## amorphous InGaZnO4, O atom (bonded to 1 Ga and 2 Zn; 3.48 Å from the defect) at an O vacancy holding one H (charge -1; as H on metal; the missing O was bonded to 1 Ga and 2 Zn; nearest metals Ga at 1.8 Å, Zn at 2.1 Å, In at 2.5 Å, Zn at 3.0 Å and Zn at 3.4 Å)
r2SCAN meta-GGA results
remark: such values missed their lab check; a learned potential made the glass; metals trap two of the electrons, and in HSE06 such forms are almost never as stable as charge +1; includes a lasting rearrangement of the glass
¹⁷O quadrupolar coupling constant C_Q: 4.84 MHz
asymmetry ηQ of the quadrupole coupling tensor: 0.48